Simulation summary

| Compound | Space group | Method | Remark | Result |
|---|---|---|---|---|
| hafnium tantalum nickel germanide (HfTaNi$_2$Ge$_4$) | P4mm | DFT-HSE06 | doubtful: the cells may be in different spin or electronic states, so their differences needn't come from the stated change | mean density of states in a window of roughly ±0.2 eV centred on E$_F$ 0.579 states/eV per atom |
| hafnium indium boride (Hf$_3$InB) | Pm$\bar{3}$m | DFT (LDA) | - | minimum optical phonon frequency ω$_{min}$ at the Γ point (imaginary modes negative) 118.2 cm^-1 |
| intermetallic AgCu$_5$ | Cmmm | DFT-PBEsol | - | mean density of states in a window of roughly ±0.2 eV centred on E$_F$ 0.301 states/eV per atom; G$_H$ 49.90 GPa; aggregate Young's modulus Y (VRH) 135.4 GPa; VRH Poisson's ratio 0.356; longitudinal acoustic velocity (polycrystalline average) 4.820 km s⁻¹; polycrystalline shear wave velocity 2.278 km s⁻¹ |
| Ga$_2$SSe$_2$ | I4$_1$md | r2SCAN+D4 | - | average electron effective mass 0.24 mₑ |